DFT results

| Formula | Case | Functional | Electronic DOS in a window of about ±0.4 eV centered on the Fermi energy [states/eV per atom] |
|---|---|---|---|
| hexagonal Ti3Sn | bismuth at the tin position, substitution level 1/6 | HSE06 | 0.803 |